Computed values

## tetragonal La4In2O (space group I4/mmm)
LDA results
remark: doubtful: it includes the strain energy of another functional's geometry
formation energy: -1.15 eV/atom

## orthorhombic MnPd3O6 (space group Cmmm)
r2SCAN+rVV10 results
formation energy: -0.93 eV/atom

## cubic VCu3 (space group Fm-3m)
HSE06 results
formation energy: 0.26 eV/atom

## monoclinic BaCdB2O5 (space group C2)
r2SCAN+D3(BJ) results
formation energy: -2.54 eV/atom

## CdSnO3 (space group Pnma)
PBEsol results
formation energy: -1.48 eV/atom

## monoclinic Ag2Au2SnPbO4 (space group C2)
PBEsol results
formation energy: -0.54 eV/atom

## tetragonal SrAgIrGe2 (space group I-4m2)
PBEsol results
formation energy: -0.39 eV/atom

## MgLaAlPb2 (space group P3m1)
r2SCAN results
formation energy: -0.38 eV/atom